[r2SCAN-L] Pd2Cu (P63/mmc): density of states within about 0.2 eV of the Fermi energy = 1.095 states/eV per atom
[evGW@r2SCAN] Sr3Ga3Ge2SbO14 (P321), biaxial ε∥ = -1.5%, (0001) plane: computed band-gap energy = 6.3 eV
[PBEsol] V6AlZn (Amm2): bulk resistivity at room temperature = 84 uOhm cm
[r2SCAN] NbNi5 (P-62m): density = 9.288 g cm⁻³, avg. NN distance rNN = 2.486 angstrom, lattice constant a = 4.434 angstrom, c lattice constant = 4.058 angstrom, average nearest-neighbor distance at the 12-coordinate Nb site = 2.570 angstrom
[PBEsol+DMFT] ZrNbGe2Sb2 (P4mm), biaxial ε∥ = -1%, (001) plane: computed band-gap energy = 0.0 eV
[PBEsol] Ti3Se (Cmcm), lattice fixed to that of Ti3S: minimum optical phonon frequency ω_min at the Γ point (imaginary modes negative) = 101.5 cm-1
[LDA] Ga2Al5P4Sb3 (R3m), +4.5% (11-20) biaxial strain, out-of-plane dimension fixed: computed band-gap energy = 0.0 eV
[WC] HfScAg8 (P4/m): atomic volume = 17 Å^3/atom
[HSE06] Cd4ZnSTe4 (R3m), biaxial ε∥ = -1.5%, (11-20) plane: minimum optical phonon frequency ω_min at the Γ point (imaginary modes negative) = 22.34 cm-1
[r2SCAN] Ag2ZnTiS4 (I-4) (remark: without LO-TO splitting): maximum zone-center phonon frequency (no LO-TO splitting) = 403 cm-1
[PET-OMat-S (machine-learned potential)] ScAg2Al3 (P6/mmm) (remark: without LO-TO splitting): maximum zone-center phonon frequency (no LO-TO splitting) = 436 cm-1
[DD-r2SCANH] Na3In3SeS5 (P31m), at 2 GPa: computed band-gap energy = 3.5 eV